{"formula": "Q³ α-cristobalite SiO2(101) surface (4.9 SiOH nm⁻²)", "case": "band of the bend of OH bonded to Si (mixed with the Si-O stretch of OH bonded to Si; 2 modes per cell) at the reacting site before the step O-SiMe3* + ZnEt2 → O-ZnEt* + SiMe3Et (earlier: SiMe3(NMe2) binds at O-H and loses NMe2 as HNMe2), 1.6 nm² surface cell", "xc": "r2SCAN+rVV10", "remark": "such values missed their lab check in r2SCAN+rVV10", "ν̃_harm of the band's lowest-wavenumber component [1/cm]": 889, "position of the band's highest-lying mode in the harmonic approximation [1/cm]": 902, "ω_harm for an E-field along the surface normal [1/cm]": 902, "harmonic IR band position for light polarized parallel to the surface [1/cm]": 897}